Calculated properties

r²SCAN predicts that an O atom (bonded to 1 Ga and 3 Zn; 2.84 Å from the defect) at an O vacancy holding two H (charge 0; as two H on metals; the missing O was bonded to 2 Ga and 1 Zn; nearest metals Ga at 1.7 Å, Zn at 1.9 Å, Ga at 2.9 Å, Zn at 3.4 Å and Zn at 3.6 Å) in amorphous oxide of Ga and Zn in the atomic ratio 1:5 (remark: not checked against measurements; a learned potential made the glass; includes a lasting rearrangement of the glass; with the core hole its sign may differ) has an initial-state O 1s binding-energy shift (relative to its element's mean in the defect-free film) of -0.20 eV and an initial-state O 1s binding-energy shift (relative to the same atom without the defect) of -0.25 eV. RPBE on rescaled r²SCAN geometries gives a free-standing 1.72 nm thick (100) film of TaAs (I4_1md, No. 109) (10-monolayer film, J ∥ [001], 300 K) (remark: not checked against measurements; very sensitive to the Fermi level) a ballistic conductance per width of 1.45 G₀/nm, a ballistic conductance per cross-sectional area of 0.0644 ×10¹⁵ S/m², a ratio to the bulk's ballistic conductance per area of 3.37 and a ratio to the bulk's conductivity (at the same constant relaxation time) of 1.43. ωB97M-V//r²SCAN+rVV10 predicts that MoO2Cl2 on Cl-terminated Si0.5Ge0.5(100)-(2×1), with one Cl per dimer atom (coverage 0.82 per nm², reacted: MoO2Cl3 (with Cl from the surface, on Si)) (remark: not checked against measurements; one random arrangement of the alloy; other products may be lower) has a reactive adsorption energy from the gas (negative if exothermic) of -0.49 eV. r²SCAN predicts that N at an interstitial site in 3C-SiC (uncharged, spin magnetic moment 1 μB) has an on-site force constant of N (softest direction) of 4.1 eV/Å², an on-site force constant of N (intermediate direction) of 42.9 eV/Å² and an on-site force constant of N (stiffest direction) of 48.2 eV/Å². rev-vdW-DF2//r²SCAN+rVV10 predicts that the reaction [C4H9O3P]H* + HfCp(NMe2)3 → [C4H9O3P]Hf(C5H5)(NMe2)2* + HNMe2 (HfCp(NMe2)3 = (cyclopentadienyl)tris(dimethylamido)hafnium) at a full inhibitor layer of butylphosphonic acid (bound by BuPO3H2 + OH* → PC4H10O3* + H2O; 3.4 per nm²) on amorphous SiO2 with 4.1 OH/nm² (simulation cell cross-section 1.45 nm²) (remark: not checked against measurements; one patch of a glass that a learned potential made; the slab has a lower form) has a reaction energy (from the separated reactants to the adsorbed products) of -1.64 eV and a reaction energy (from the separated reactants to the separated products) of -1.29 eV. r²SCAN+rVV10 predicts that H2O on InP(100) (2×2) with P dimers each bearing a single H (adsorbed without dissociation, 0.72/nm²) (remark: not checked against measurements) has an adsorption energy (negative if bound) of -0.43 eV. scalar-relativistic MP2 predicts that an isolated pair of neutral F and V atoms (lowest electronic state found, head-on collision, by centre-of-mass energy) (remark: not checked against measurements) has a distance of closest approach (at 1000 eV) of 0.383 Å. r²SCAN ΔSCF on r²SCAN+rVV10 geometries predicts that a C atom (in C5HF6O2, which has no bond to the surface; bonded to O and 2 C; one of 2 alike) of reacted hexafluoroacetylacetone (enol) (split into C5HF6O2 (with no bond to the surface) and H (on N)) on amorphous Si2N2O with 1.7 NH2, 3.4 OH and 3.4 NH per nm² (adsorbed at a surface density of 0.85 × 10¹⁴ per cm²) (remark: not checked against measurements; one small patch, and a learned potential made the glass; the surface is metastable, as it has a lower form; other products may be lower) has a core-level C 1s binding-energy shift (relative to C bonded to O and 2 C in gaseous Hhfac, 1.31, 1.36 and 1.52 Å from its heavy neighbours) of -2.60 eV, an initial-state part of the C 1s shift (relative to C bonded to O and 2 C in gaseous Hhfac, 1.31, 1.36 and 1.52 Å from its heavy neighbours) of -1.63 eV and a final-state (screening) part of the C 1s shift (relative to C bonded to O and 2 C in gaseous Hhfac, 1.31, 1.36 and 1.52 Å from its heavy neighbours) of -0.97 eV.